Relaxed structures from a DFT study of Si at the coincidence interface of Cu(111) with Al-terminated α-Al2O3(0001)

They can include metastable forms and reference structures, such as a clean host or a free molecule. Learned potentials proposed many of the starting structures, and made any amorphous part.

A periodic cell (Al32Cu94O48Si), relaxed in r2SCAN with the first 29 atoms held:
175
Lattice="8.8491 2.1896 0 -6.3208 6.5688 0 0 0 25.072" pbc="T T T"
O 0.329 1.472 20.946
O -5.209 5.547 20.946
O 1.09 8.306 20.946
O -2.054 2.278 20.986
O 4.766 2.576 20.965
O 2.378 3.343 20.965
O -0.176 3.919 20.971
O -2.837 4.761 20.971
O 4.236 5.027 20.965
O 1.584 5.838 20.986
O -0.777 6.645 20.971
O -3.319 7.209 20.986
Al 1.89 1.812 21.514
Al 6.335 2.918 21.514
Al -1.263 5.108 21.515
Al 3.155 6.215 21.514
Cu -2.489 2.88 23.58
Cu 0.013 2.957 23.582
Cu -3.765 5.079 23.582
Cu 1.279 5.161 23.58
Cu -2.58 7.284 23.58
Cu -0.038 7.289 23.582
Cu 2.517 2.939 23.73
Cu 5.046 2.898 23.73
Cu 3.817 5.109 23.73
Cu 1.235 0.764 23.788
Cu 7.571 2.875 23.788
Cu 2.574 7.307 23.788
Cu -1.263 5.108 23.91
Cu -1.249 2.211 0.656
Cu 1.25 2.203 0.698
Cu 3.78 2.182 0.67
Cu 6.317 2.163 0.698
Cu -2.555 4.339 0.695
Cu 0.047 4.369 0.696
Cu 2.532 4.39 0.671
Cu 5.069 4.367 0.671
Cu -3.776 6.542 0.656
Cu -1.28 6.609 0.696
Cu 1.238 6.564 0.656
Cu 3.817 6.572 0.698
Cu 2.53 8.755 0.737
Cu 2.523 1.446 2.732
Cu -1.261 3.645 2.739
Cu 3.793 3.642 2.741
Cu 6.328 3.64 2.731
Cu -2.527 5.826 2.739
Cu -0.005 5.832 2.74
Cu 2.527 5.839 2.731
Cu -0.001 1.458 2.76
Cu 5.051 1.462 2.759
Cu 1.276 3.641 2.758
Cu -5.051 5.829 2.76
Cu 5.051 5.821 2.759
Cu 1.259 8.018 2.759
Cu 1.264 0.72 4.823
Cu -2.529 2.905 4.808
Cu -0.007 2.909 4.817
Cu 2.527 2.91 4.818
Cu 5.054 2.91 4.819
Cu 7.582 2.91 4.823
Cu -3.793 5.103 4.817
Cu -1.266 5.099 4.814
Cu 1.265 5.103 4.808
Cu 3.79 5.099 4.818
Cu -2.536 7.289 4.808
Cu 0 7.284 4.818
Cu 2.526 7.288 4.823
Cu -1.283 2.17 6.902
Cu 1.253 2.179 6.886
Cu 3.769 2.18 6.886
Cu 6.317 2.171 6.887
Cu 5.057 4.348 6.887
Cu -2.538 4.368 6.869
Cu -0.004 4.362 6.868
Cu 2.538 4.38 6.887
Cu 1.27 6.547 6.902
Cu -3.797 6.57 6.904
Cu -1.267 6.559 6.869
Cu 3.792 6.561 6.886
Cu 2.523 8.745 6.89
Cu -0.017 1.435 8.949
Cu 5 1.465 8.913
Cu -1.293 3.645 8.928
Cu 1.302 3.668 8.911
Cu -2.515 5.835 8.931
Cu -0.008 5.798 8.929
Cu 5.056 5.769 8.912
Cu 2.49 1.476 9.024
Cu 3.786 3.632 8.978
Cu 6.303 3.591 9.025
Cu -5.062 5.835 8.952
Cu 2.564 5.834 9.022
Cu 1.268 8.006 8.953
Cu 0.083 2.988 10.847
Cu -3.767 4.966 10.857
Cu -0.131 7.309 10.854
Cu 1.212 0.725 11.104
Cu -2.49 2.87 11.07
Cu 7.588 2.853 11.108
Cu -1.274 5.086 11.085
Cu 1.258 5.145 11.071
Cu -2.583 7.255 11.067
Cu 2.559 7.311 11.099
Cu 4.985 2.844 11.168
Cu 2.506 2.984 11.167
Cu 3.863 5.059 11.164
Cu -0.83 2.376 12.82
Cu -3.841 6.084 12.822
Cu 0.881 6.843 12.82
Si 3.795 3.645 13.166
Al -3.113 3.43 13.49
Al 1.115 4.341 13.492
Al -1.788 7.546 13.487
Al -6.319 6.566 13.586
O 3.426 2.301 14.196
O 5.141 4 14.198
O 2.815 4.636 14.198
O 0.774 2.859 14.325
O -4.226 4.465 14.325
O -0.336 7.993 14.325
O -1.064 1.151 14.372
O -1.622 3.611 14.364
O 0.212 5.542 14.365
O -2.377 6.166 14.364
O -4.786 6.911 14.371
O 2.063 7.255 14.371
Al 1.88 1.831 15.276
Al 6.323 2.897 15.277
Al -1.263 5.106 15.308
Al 3.179 6.212 15.277
Al -0.638 2.554 15.612
Al -3.786 5.842 15.613
Al 0.635 6.925 15.612
Al 3.794 3.648 15.8
O 2.893 0.834 16.507
O 0.522 1.491 16.544
O 7.297 1.891 16.545
O 4.949 2.559 16.519
O 2.274 3.191 16.518
O 6.681 4.274 16.507
O 4.159 5.192 16.519
O 1.808 5.834 16.507
O 3.563 7.559 16.544
O -0.289 4.077 16.553
O -2.642 4.778 16.553
O -0.858 6.465 16.553
Al -3.142 3.293 17.472
Al 1.248 4.386 17.472
Al -6.32 6.567 17.451
Al -1.894 7.642 17.472
Al 1.888 1.815 17.913
Al 6.334 2.913 17.913
Al -1.263 5.107 17.915
Al 3.16 6.215 17.913
O -0.969 1.044 18.748
O 3.451 2.134 18.746
O 5.277 4.108 18.746
O 2.654 4.702 18.746
O -4.929 6.885 18.749
O 2.11 7.394 18.749
O 0.856 3.019 18.754
O -1.774 3.606 18.763
O -4.131 4.316 18.754
O 0.294 5.416 18.763
O -2.308 6.302 18.763
O -0.514 7.987 18.754
Al -0.633 2.554 19.815
Al 3.793 3.648 19.821
Al -3.79 5.839 19.815
Al 0.634 6.931 19.815
Al 4.432 1.1 20.049
Al 1.267 4.37 20.049
Al 5.681 5.475 20.049
Al -6.32 6.568 20.03

A periodic cell (Al32Cu94O48Si), relaxed in r2SCAN with the first 29 atoms held:
175
Lattice="8.8491 2.1896 0 -6.3208 6.5688 0 0 0 25.072" pbc="T T T"
O 0.329 1.472 20.946
O -5.209 5.547 20.946
O 1.09 8.306 20.946
O -2.054 2.278 20.986
O 4.766 2.576 20.965
O 2.378 3.343 20.965
O -0.176 3.919 20.971
O -2.837 4.761 20.971
O 4.236 5.027 20.965
O 1.584 5.838 20.986
O -0.777 6.645 20.971
O -3.319 7.209 20.986
Al 1.89 1.812 21.514
Al 6.335 2.918 21.514
Al -1.263 5.108 21.515
Al 3.155 6.215 21.514
Cu -2.489 2.88 23.58
Cu 0.013 2.957 23.582
Cu -3.765 5.079 23.582
Cu 1.279 5.161 23.58
Cu -2.58 7.284 23.58
Cu -0.038 7.289 23.582
Cu 2.517 2.939 23.73
Cu 5.046 2.898 23.73
Cu 3.817 5.109 23.73
Cu 1.235 0.764 23.788
Cu 7.571 2.875 23.788
Cu 2.574 7.307 23.788
Cu -1.263 5.108 23.91
Cu 0 0.002 0.736
Cu -1.252 2.216 0.651
Cu 1.247 2.208 0.698
Cu 3.778 2.183 0.668
Cu 6.314 2.167 0.697
Cu -2.557 4.343 0.691
Cu 0.046 4.374 0.695
Cu 2.531 4.395 0.668
Cu 5.069 4.37 0.666
Cu -3.778 6.546 0.655
Cu -1.281 6.611 0.694
Cu 1.236 6.569 0.654
Cu 3.815 6.575 0.697
Cu 2.519 1.453 2.732
Cu 3.791 3.648 2.731
Cu 6.326 3.647 2.726
Cu -1.262 3.655 2.732
Cu -2.53 5.832 2.734
Cu -0.007 5.84 2.737
Cu 2.521 5.847 2.728
Cu -0.006 1.468 2.756
Cu 5.046 1.467 2.755
Cu 1.275 3.651 2.759
Cu -5.056 5.837 2.755
Cu 5.048 5.828 2.751
Cu 1.255 8.024 2.757
Cu 1.252 0.729 4.817
Cu -2.53 2.917 4.793
Cu -0.007 2.926 4.808
Cu 2.529 2.92 4.816
Cu 5.05 2.917 4.809
Cu 7.575 2.921 4.817
Cu -3.801 5.111 4.805
Cu -1.268 5.112 4.808
Cu 1.26 5.118 4.812
Cu 3.784 5.107 4.802
Cu -2.539 7.295 4.807
Cu -0.007 7.295 4.817
Cu 2.514 7.3 4.822
Cu -2.542 4.383 6.849
Cu -1.277 2.192 6.88
Cu 1.255 2.196 6.865
Cu 3.782 2.176 6.892
Cu 6.31 2.182 6.884
Cu 8.822 2.191 6.893
Cu -0.01 4.387 6.874
Cu 2.531 4.396 6.876
Cu 5.056 4.366 6.855
Cu -3.813 6.573 6.883
Cu -1.269 6.567 6.88
Cu 1.248 6.57 6.919
Cu 3.773 6.572 6.864
Cu -0.003 1.466 8.931
Cu 3.789 3.637 8.916
Cu -1.309 3.664 8.915
Cu 1.288 3.687 8.892
Cu -5.104 5.848 8.928
Cu 5.041 5.8 8.868
Cu -2.532 5.852 8.914
Cu 5.053 1.433 8.961
Cu 2.498 1.461 8.983
Cu 6.324 3.634 8.962
Cu -0.016 5.816 9.005
Cu 2.512 5.873 9.005
Cu 1.232 8.033 9.008
Cu 0.057 3.022 10.831
Cu -3.824 5.013 10.803
Cu 5.049 2.869 10.974
Cu 2.488 2.961 11.008
Cu 3.799 5.111 10.975
Cu 1.227 0.721 11.099
Cu -2.565 2.895 11.072
Cu 7.615 2.951 11.085
Cu -1.344 5.084 11.068
Cu -2.567 7.291 11.081
Cu -0.054 7.282 11.095
Cu 1.266 5.155 11.174
Cu 2.503 7.351 11.159
Cu -0.872 2.463 12.818
Cu 3.836 3.656 12.848
Cu -3.816 6.013 12.824
Si 0.667 6.873 13.178
Al 0.077 0.119 13.493
Al 4.334 1.104 13.513
Al 1.338 4.219 13.5
Al 5.673 5.485 13.585
O 0.263 5.565 14.215
O 2.005 7.264 14.18
O -0.309 7.909 14.215
O 0.76 2.837 14.342
O 5.212 3.967 14.347
O -4.233 4.477 14.301
O -1.055 1.132 14.365
O 3.377 2.268 14.371
O -1.625 3.617 14.351
O 2.791 4.702 14.356
O -2.356 6.18 14.357
O -4.778 6.899 14.396
Al 1.899 1.829 15.317
Al 6.324 2.927 15.282
Al -1.278 5.098 15.277
Al 3.182 6.19 15.262
Al -0.627 2.551 15.612
Al 3.795 3.645 15.621
Al -3.789 5.841 15.613
Al 0.629 6.929 15.821
O 7.317 1.907 16.528
O 4.965 2.55 16.51
O -0.266 4.111 16.505
O 6.719 4.274 16.544
O -2.639 4.769 16.541
O 4.147 5.182 16.535
O 1.797 5.845 16.521
O -0.888 6.465 16.534
O 3.527 7.558 16.5
O 2.874 0.795 16.561
O 0.52 1.497 16.56
O 2.302 3.183 16.557
Al 0.021 0.009 17.467
Al 4.407 1.1 17.478
Al -3.157 3.282 17.459
Al 1.267 4.359 17.474
Al 1.898 1.825 17.918
Al 6.32 2.93 17.918
Al -1.273 5.099 17.917
Al 3.177 6.197 17.909
O -4.125 4.326 18.749
O 0.291 5.416 18.747
O 2.116 7.389 18.736
O -0.506 7.984 18.741
O -0.973 1.034 18.754
O 3.455 2.133 18.765
O 0.849 3.019 18.758
O -1.773 3.602 18.757
O 5.272 4.113 18.757
O 2.648 4.705 18.759
O -2.301 6.302 18.765
O -4.93 6.888 18.755
Al -0.635 2.552 19.816
Al 3.792 3.65 19.825
Al -3.788 5.841 19.816
Al 0.636 6.929 19.813
Al 1.266 4.37 20.05
Al 5.681 5.476 20.047
Al -6.32 6.567 20.034
Al 4.434 1.1 20.051

A periodic cell (Al32Cu94O48Si), relaxed in r2SCAN with the first 29 atoms held:
175
Lattice="8.8491 2.1896 0 -6.3208 6.5688 0 0 0 25.072" pbc="T T T"
O 0.329 1.472 20.946
O -5.209 5.547 20.946
O 1.09 8.306 20.946
O -2.054 2.278 20.986
O 4.766 2.576 20.965
O 2.378 3.343 20.965
O -0.176 3.919 20.971
O -2.837 4.761 20.971
O 4.236 5.027 20.965
O 1.584 5.838 20.986
O -0.777 6.645 20.971
O -3.319 7.209 20.986
Al 1.89 1.812 21.514
Al 6.335 2.918 21.514
Al -1.263 5.108 21.515
Al 3.155 6.215 21.514
Cu -2.489 2.88 23.58
Cu 0.013 2.957 23.582
Cu -3.765 5.079 23.582
Cu 1.279 5.161 23.58
Cu -2.58 7.284 23.58
Cu -0.038 7.289 23.582
Cu 2.517 2.939 23.73
Cu 5.046 2.898 23.73
Cu 3.817 5.109 23.73
Cu 1.235 0.764 23.788
Cu 7.571 2.875 23.788
Cu 2.574 7.307 23.788
Cu -1.263 5.108 23.91
Cu -1.258 2.214 0.645
Cu -3.783 6.544 0.647
Cu 1.229 6.567 0.646
Cu 1.241 2.207 0.688
Cu 3.771 2.182 0.661
Cu 6.307 2.165 0.689
Cu 8.843 2.188 0.73
Cu -2.566 4.342 0.684
Cu 0.04 4.37 0.686
Cu 2.524 4.395 0.659
Cu 5.063 4.367 0.662
Cu -1.288 6.611 0.686
Cu 3.809 6.573 0.689
Cu 2.507 1.448 2.718
Cu -0.017 1.462 2.741
Cu 5.033 1.465 2.746
Cu 1.261 3.647 2.742
Cu 3.777 3.647 2.72
Cu 6.314 3.644 2.717
Cu -1.276 3.65 2.72
Cu -5.065 5.832 2.745
Cu -2.542 5.83 2.722
Cu -0.02 5.837 2.722
Cu 2.511 5.844 2.718
Cu 5.035 5.824 2.745
Cu 1.245 8.021 2.744
Cu 1.24 0.725 4.8
Cu -2.546 2.913 4.787
Cu -0.026 2.918 4.788
Cu 2.507 2.915 4.792
Cu 5.032 2.918 4.793
Cu 7.561 2.919 4.802
Cu -3.812 5.105 4.797
Cu -1.287 5.105 4.789
Cu 1.243 5.113 4.788
Cu 3.766 5.102 4.797
Cu -2.56 7.291 4.79
Cu -0.022 7.291 4.793
Cu 2.503 7.297 4.804
Cu 1.229 2.183 6.85
Cu -0.033 4.372 6.839
Cu -1.296 6.561 6.843
Cu -1.298 2.184 6.873
Cu 3.747 2.181 6.852
Cu 6.29 2.18 6.852
Cu 8.815 2.189 6.873
Cu -2.556 4.373 6.853
Cu 2.496 4.381 6.86
Cu 5.033 4.361 6.855
Cu -3.832 6.564 6.874
Cu 1.236 6.564 6.874
Cu 3.762 6.563 6.852
Cu -0.034 1.453 8.945
Cu 4.987 1.46 8.88
Cu 3.744 3.639 8.901
Cu -1.321 3.652 8.936
Cu 1.238 3.662 8.892
Cu -5.116 5.832 8.931
Cu -2.547 5.846 8.908
Cu -0.038 5.821 8.901
Cu 5.027 5.798 8.879
Cu 1.232 8.035 8.931
Cu 2.477 1.44 8.955
Cu 6.287 3.618 8.957
Cu 2.497 5.847 8.96
Si 0.002 2.985 10.821
Cu -3.816 5.013 10.828
Cu -0.131 7.316 10.838
Cu 2.432 2.938 11.001
Cu 4.985 2.877 10.965
Cu 3.786 5.098 10.97
Cu 1.184 0.707 11.115
Cu -2.558 2.885 11.096
Cu 7.556 2.882 11.092
Cu -1.317 5.112 11.065
Cu 1.221 5.107 11.094
Cu -2.596 7.294 11.07
Cu 2.481 7.308 11.082
Cu -0.742 2.418 12.817
Cu -3.796 6.063 12.845
Cu 0.811 6.823 12.85
Cu 3.786 3.647 12.866
Al 4.449 1.101 13.636
Al -3.174 3.298 13.645
Al 2.537 8.736 13.64
Al 1.276 4.366 13.663
O -1.056 1.16 14.347
O 0.768 2.849 14.304
O -1.614 3.61 14.338
O 5.204 3.97 14.347
O -4.228 4.488 14.313
O -2.374 6.167 14.35
O -0.312 7.986 14.302
O 3.377 2.266 14.35
O 2.823 4.703 14.359
O 0.213 5.541 14.36
O -4.781 6.905 14.377
O 2.056 7.245 14.377
Al 1.898 1.835 15.295
Al 6.32 2.906 15.285
Al -1.264 5.103 15.291
Al 3.182 6.2 15.302
Al -0.633 2.553 15.621
Al 3.802 3.646 15.635
Al -3.786 5.842 15.629
Al 0.638 6.925 15.632
O 2.881 0.806 16.549
O 0.522 1.489 16.541
O 7.305 1.894 16.54
O 4.951 2.571 16.54
O 2.292 3.188 16.542
O -0.279 4.083 16.541
O 6.715 4.276 16.54
O -2.636 4.766 16.542
O 4.153 5.18 16.546
O -0.868 6.467 16.544
O 3.564 7.561 16.549
O 1.794 5.859 16.552
Al -3.153 3.281 17.463
Al 1.266 4.378 17.463
Al -6.317 6.568 17.453
Al -1.893 7.66 17.463
Al 1.9 1.824 17.906
Al 6.323 2.917 17.902
Al -1.261 5.108 17.905
Al 3.165 6.201 17.909
O -0.974 1.038 18.755
O 3.453 2.13 18.766
O 0.855 3.017 18.759
O -1.774 3.61 18.765
O 5.283 4.109 18.765
O -4.13 4.32 18.761
O 2.651 4.703 18.768
O 0.291 5.412 18.766
O -2.302 6.3 18.767
O -4.931 6.894 18.757
O 2.119 7.393 18.758
O -0.509 7.986 18.758
Al -0.633 2.553 19.801
Al 3.795 3.648 19.811
Al -3.789 5.84 19.801
Al 0.635 6.93 19.801
Al 4.433 1.099 20.039
Al 1.267 4.369 20.04
Al 5.682 5.476 20.039
Al -6.319 6.568 20.024

A periodic cell (Al32Cu94O48Si), relaxed in r2SCAN with the first 29 atoms held:
175
Lattice="8.8491 2.1896 0 -6.3208 6.5688 0 0 0 25.072" pbc="T T T"
O 0.329 1.472 20.946
O -5.209 5.547 20.946
O 1.09 8.306 20.946
O -2.054 2.278 20.986
O 4.766 2.576 20.965
O 2.378 3.343 20.965
O -0.176 3.919 20.971
O -2.837 4.761 20.971
O 4.236 5.027 20.965
O 1.584 5.838 20.986
O -0.777 6.645 20.971
O -3.319 7.209 20.986
Al 1.89 1.812 21.514
Al 6.335 2.918 21.514
Al -1.263 5.108 21.515
Al 3.155 6.215 21.514
Cu -2.489 2.88 23.58
Cu 0.013 2.957 23.582
Cu -3.765 5.079 23.582
Cu 1.279 5.161 23.58
Cu -2.58 7.284 23.58
Cu -0.038 7.289 23.582
Cu 2.517 2.939 23.73
Cu 5.046 2.898 23.73
Cu 3.817 5.109 23.73
Cu 1.235 0.764 23.788
Cu 7.571 2.875 23.788
Cu 2.574 7.307 23.788
Cu -1.263 5.108 23.91
Cu -1.236 2.223 0.645
Cu -3.762 6.553 0.647
Cu 1.249 6.577 0.65
Cu 0.014 0.008 0.73
Cu 1.262 2.215 0.688
Cu 3.791 2.192 0.661
Cu 6.327 2.174 0.69
Cu -2.545 4.35 0.688
Cu 0.061 4.382 0.683
Cu 2.545 4.403 0.66
Cu 5.085 4.378 0.658
Cu -1.267 6.619 0.685
Cu 3.83 6.584 0.686
Cu 0.024 1.48 2.744
Cu 2.546 1.466 2.716
Cu 5.073 1.482 2.744
Cu -1.235 3.668 2.722
Cu 1.301 3.666 2.741
Cu 3.817 3.665 2.717
Cu 6.354 3.662 2.715
Cu -2.504 5.846 2.725
Cu 5.075 5.843 2.744
Cu -5.027 5.85 2.746
Cu 0.017 5.854 2.723
Cu 2.55 5.862 2.716
Cu 1.284 8.04 2.747
Cu 1.301 0.753 4.805
Cu -2.488 2.941 4.784
Cu 0.034 2.945 4.793
Cu 2.565 2.943 4.787
Cu 5.09 2.944 4.788
Cu 7.622 2.948 4.804
Cu -3.757 5.133 4.801
Cu -1.229 5.132 4.794
Cu 1.298 5.141 4.785
Cu 3.826 5.131 4.789
Cu -2.502 7.316 4.787
Cu 0.035 7.318 4.794
Cu 2.56 7.321 4.807
Cu 3.823 2.215 6.844
Cu 6.367 2.218 6.848
Cu -2.482 4.41 6.849
Cu 0.046 4.407 6.847
Cu 2.578 4.424 6.84
Cu 5.109 4.397 6.846
Cu -1.22 6.598 6.844
Cu 0.044 0.03 6.868
Cu -1.223 2.223 6.875
Cu 1.307 2.222 6.857
Cu -3.751 6.602 6.887
Cu 1.31 6.596 6.882
Cu 3.837 6.597 6.86
Cu 0.049 1.489 8.924
Cu 5.087 1.501 8.872
Cu -1.221 3.704 8.93
Cu 1.35 3.724 8.881
Cu 3.839 3.688 8.888
Cu 6.388 3.669 8.95
Cu 0.051 5.845 8.911
Cu 5.126 5.839 8.874
Cu -5.015 5.883 8.941
Cu -2.448 5.892 8.918
Cu 1.327 8.077 8.93
Cu 2.568 1.499 8.972
Cu 2.597 5.913 8.974
Cu -3.703 5.048 10.824
Cu -0.027 7.358 10.824
Cu 0.161 3.033 10.874
Si 2.576 3 10.923
Cu 5.103 2.926 10.955
Cu 3.908 5.141 10.985
Cu 1.304 0.784 11.117
Cu -2.438 2.94 11.062
Cu 7.665 2.948 11.072
Cu -1.199 5.168 11.082
Cu 1.356 5.164 11.086
Cu -2.514 7.348 11.113
Cu 2.593 7.384 11.126
Cu -0.818 2.433 12.849
Cu 3.751 3.58 12.832
Cu 0.833 6.799 12.848
Cu -3.806 6.047 12.855
Al 5.667 5.481 13.627
Al 2.524 8.746 13.635
Al 1.235 4.356 13.667
Al -1.873 7.64 13.659
O 3.365 2.248 14.347
O 0.752 2.837 14.311
O 5.181 3.955 14.309
O -4.24 4.474 14.306
O 2.799 4.69 14.336
O -0.318 7.979 14.309
O -1.068 1.151 14.367
O -1.633 3.603 14.355
O 0.193 5.54 14.368
O -2.389 6.149 14.368
O -4.793 6.895 14.379
O 2.047 7.248 14.376
Al 1.885 1.825 15.297
Al 6.302 2.903 15.283
Al -1.276 5.094 15.306
Al 3.168 6.188 15.289
Al -0.644 2.542 15.629
Al 3.785 3.639 15.621
Al -3.799 5.832 15.633
Al 0.628 6.925 15.635
O 0.514 1.482 16.548
O 7.293 1.891 16.546
O 4.937 2.568 16.533
O 2.282 3.182 16.538
O -0.289 4.076 16.547
O 6.699 4.27 16.539
O 4.144 5.172 16.533
O 1.785 5.852 16.547
O 3.552 7.552 16.548
O 2.871 0.799 16.551
O -2.648 4.762 16.551
O -0.876 6.462 16.551
Al 1.259 4.373 17.463
Al 5.684 5.465 17.462
Al -1.902 7.657 17.463
Al 2.524 8.751 17.454
Al 1.894 1.82 17.907
Al 6.318 2.914 17.901
Al -1.268 5.104 17.912
Al 3.157 6.198 17.904
O -0.979 1.036 18.756
O 3.448 2.128 18.765
O 0.852 3.014 18.76
O -1.779 3.606 18.767
O 5.277 4.106 18.764
O -4.136 4.315 18.759
O 2.648 4.7 18.764
O 0.287 5.41 18.768
O -2.307 6.298 18.77
O -4.935 6.89 18.758
O 2.114 7.389 18.757
O -0.515 7.984 18.758
Al -0.635 2.552 19.801
Al 3.792 3.647 19.81
Al -3.792 5.839 19.802
Al 0.633 6.929 19.801
Al 4.431 1.099 20.04
Al 1.266 4.369 20.04
Al 5.681 5.475 20.039
Al 2.528 8.757 20.024

A periodic cell (Al32Cu94O48Si), relaxed in r2SCAN with the first 29 atoms held:
175
Lattice="8.8491 2.1896 0 -6.3208 6.5688 0 0 0 25.072" pbc="T T T"
O 0.329 1.472 20.946
O -5.209 5.547 20.946
O 1.09 8.306 20.946
O -2.054 2.278 20.986
O 4.766 2.576 20.965
O 2.378 3.343 20.965
O -0.176 3.919 20.971
O -2.837 4.761 20.971
O 4.236 5.027 20.965
O 1.584 5.838 20.986
O -0.777 6.645 20.971
O -3.319 7.209 20.986
Al 1.89 1.812 21.514
Al 6.335 2.918 21.514
Al -1.263 5.108 21.515
Al 3.155 6.215 21.514
Cu -2.489 2.88 23.58
Cu 0.013 2.957 23.582
Cu -3.765 5.079 23.582
Cu 1.279 5.161 23.58
Cu -2.58 7.284 23.58
Cu -0.038 7.289 23.582
Cu 2.517 2.939 23.73
Cu 5.046 2.898 23.73
Cu 3.817 5.109 23.73
Cu 1.235 0.764 23.788
Cu 7.571 2.875 23.788
Cu 2.574 7.307 23.788
Cu -1.263 5.108 23.91
Cu -1.264 2.198 0.649
Cu -3.789 6.526 0.644
Cu 1.225 6.55 0.644
Cu 6.303 2.149 0.685
Cu 1.234 2.192 0.689
Cu 3.765 2.165 0.657
Cu -2.568 4.323 0.68
Cu 0.035 4.354 0.685
Cu 2.52 4.378 0.661
Cu 5.057 4.351 0.662
Cu -1.294 6.597 0.687
Cu 3.803 6.557 0.69
Cu 2.517 8.744 0.73
Cu -0.027 1.433 2.747
Cu 2.497 1.418 2.713
Cu 5.023 1.435 2.742
Cu -1.284 3.619 2.723
Cu 1.251 3.617 2.744
Cu 3.768 3.614 2.718
Cu 6.305 3.613 2.719
Cu -5.077 5.802 2.743
Cu -2.552 5.798 2.718
Cu -0.032 5.805 2.72
Cu 2.499 5.812 2.719
Cu 5.028 5.793 2.741
Cu 1.234 7.99 2.739
Cu 1.228 0.679 4.803
Cu -2.561 2.869 4.788
Cu -0.038 2.87 4.797
Cu 2.493 2.869 4.789
Cu 5.017 2.872 4.792
Cu 7.546 2.87 4.803
Cu -3.828 5.064 4.791
Cu -1.304 5.06 4.787
Cu 1.224 5.068 4.789
Cu 3.754 5.055 4.787
Cu -2.574 7.247 4.784
Cu -0.04 7.247 4.788
Cu 2.488 7.25 4.8
Cu 3.725 2.123 6.849
Cu -2.582 4.323 6.847
Cu -0.056 4.311 6.843
Cu 2.481 4.326 6.845
Cu -1.314 6.503 6.84
Cu 3.744 6.503 6.84
Cu -1.319 2.118 6.871
Cu 1.215 2.12 6.862
Cu 6.265 2.12 6.856
Cu 5.016 4.305 6.851
Cu -3.845 6.505 6.883
Cu 1.211 6.507 6.873
Cu 2.472 8.689 6.867
Cu -0.061 1.359 8.92
Cu 4.96 1.393 8.875
Cu -1.358 3.573 8.898
Cu 1.235 3.594 8.876
Cu 3.731 3.582 8.887
Cu -5.145 5.748 8.917
Cu -0.052 5.716 8.91
Cu 5.004 5.737 8.876
Cu -2.557 5.776 8.927
Cu 2.47 5.783 8.937
Cu 1.182 7.959 8.946
Cu 2.445 1.376 8.989
Cu 6.267 3.549 8.973
Cu -0.001 2.894 10.795
Cu -3.862 4.934 10.849
Cu 3.74 5.039 10.931
Cu -0.226 7.19 10.862
Cu 4.952 2.772 10.992
Cu 2.453 2.866 11.01
Si -2.666 7.19 11.012
Cu 2.436 7.246 11.043
Cu 1.167 0.632 11.105
Cu -2.609 2.788 11.091
Cu 7.54 2.816 11.115
Cu -1.361 4.973 11.072
Cu 1.205 5.046 11.084
Cu -0.85 2.429 12.837
Cu -3.734 6.093 12.831
Cu 0.85 6.817 12.841
Cu 3.793 3.692 12.866
Al 0.008 0.007 13.632
Al -3.17 3.305 13.643
Al 1.264 4.359 13.647
Al 4.466 1.121 13.681
O 3.372 2.282 14.342
O 0.761 2.851 14.308
O -4.223 4.502 14.298
O -0.296 8.002 14.312
O -1.054 1.166 14.376
O -1.618 3.622 14.354
O 5.203 3.981 14.354
O 2.812 4.712 14.353
O 0.218 5.551 14.356
O -2.361 6.178 14.354
O -4.771 6.913 14.359
O 2.064 7.264 14.367
Al 1.895 1.842 15.291
Al 6.322 2.92 15.3
Al -1.254 5.112 15.298
Al 3.184 6.21 15.29
Al -0.629 2.559 15.626
Al 3.797 3.657 15.635
Al -3.785 5.848 15.625
Al 0.646 6.935 15.63
O 2.885 0.813 16.542
O 0.526 1.493 16.545
O 7.305 1.899 16.549
O 4.948 2.579 16.541
O 2.292 3.193 16.542
O -0.276 4.091 16.546
O 6.718 4.283 16.55
O -2.635 4.775 16.543
O 4.155 5.19 16.541
O 1.798 5.867 16.548
O -0.862 6.476 16.544
O 3.565 7.569 16.543
Al 0.006 0.004 17.454
Al 4.428 1.096 17.463
Al -3.152 3.289 17.463
Al 1.269 4.385 17.463
Al 1.9 1.828 17.904
Al 6.325 2.921 17.908
Al -1.26 5.112 17.908
Al 3.165 6.206 17.905
O -0.972 1.041 18.758
O 3.453 2.132 18.765
O 0.856 3.02 18.759
O -1.773 3.614 18.767
O 5.281 4.113 18.766
O -4.13 4.323 18.759
O 2.653 4.707 18.766
O 0.293 5.416 18.767
O -2.302 6.303 18.766
O -4.929 6.897 18.757
O 2.12 7.395 18.757
O -0.509 7.99 18.76
Al -0.633 2.555 19.801
Al 3.794 3.65 19.81
Al -3.789 5.842 19.801
Al 0.636 6.931 19.802
Al 0.002 0 20.024
Al 4.433 1.1 20.04
Al 1.267 4.37 20.039
Al 5.682 5.477 20.04
